At the MS2 level, MnSe in P6_3/mmc, No. 194 (remark: not the ground state) shows a DOS(E_F) of 0.205 states/eV per atom, an average v_F of 3.122 10⁵ m/s, a spin polarization P close to the Fermi level of 5.81 % and a largest on-site spin moment of 4.430 μ_B. According to DFT (PBE), La2NiZnS6 in R-3 (+3% biaxial strain in the (0001) plane, other dimensions held) has a DOS(E_F) of 0.468 states/eV per atom, a ΔE vs. the undeformed cell of 19.07 meV per atom and an avg. in-plane stress (+ = tension) of 4.867 GPa. According to DFT (PBE), γ-TiCu in P4/nmm (+0.5% biaxial strain in the (100) plane) has a DOS(E_F) of 0.624 states/eV per atom and an average v_F of 3.904 10⁵ m/s. At the r2SCAN+SOC level, TiNbGe2 in Amm2, No. 38 shows a DOS(E_F) of 0.394 states/eV per atom and an average v_F of 6.456 10⁵ m/s.